Calculated properties

BaW2TeO9 (P21) by derived from G0W0 from HSE06 → ΔE<sub>g</sub> (G₀W₀ − HSE06) 0.97 eV
Sr3Al3N5 (P-1) by derived from G0W0 from HSE06 → ΔE<sub>g</sub> (G₀W₀ − HSE06) 0.70 eV
ordered Ga<sub>0.5</sub>Al<sub>0.5</sub>Sb (P-4m2, tetragonal) by derived from G0W0 from HSE06 → ΔE<sub>g</sub> (G₀W₀ − HSE06) 0.27 eV
ordered MgSe<sub>0.5</sub>S<sub>0.5</sub> (R3m, rhombohedral) by derived from G0W0 from HSE06 → ΔE<sub>g</sub> (G₀W₀ − HSE06) 1.20 eV
CsCu<sub>2</sub>I<sub>3</sub> (Cmcm, orthorhombic) by derived from G0W0 from HSE06 → ΔE<sub>g</sub> (G₀W₀ − HSE06) 0.33 eV
MgBe<sub>2</sub>Se<sub>3</sub> (Cc, monoclinic) by derived from G0W0 from HSE06 → ΔE<sub>g</sub> (G₀W₀ − HSE06) 1.01 eV